crystal & symmetry & system & observed & functional & remark & result \\
\hline
Nb$_2$Ta$_3$Mo$_4$ & P$\bar{3}$m1 & with the lattice vectors of Nb$_2$W$_3$Mo$_4$ & - & HSE06 & - & computed bandgap 0.00 eV \\
Fe6GaSn & P-6m2 & - & - & optB88-vdW & - & net spin moment 1.67 μB/atom \\
MgZn$_3$Se$_4$ & P$\bar{4}$3m & - & - & HISS & without LO-TO splitting & highest Γ-point phonon frequency 304 1/cm \\
CuGaTe$_2$ & Pm & biaxially strained by -1.6% in the (001) plane & unstrained CuGaTe2 (chalcopyrite, I-42d): band gap 1.2 eV (300 K) & LDA & - & computed bandgap 0.00 eV \\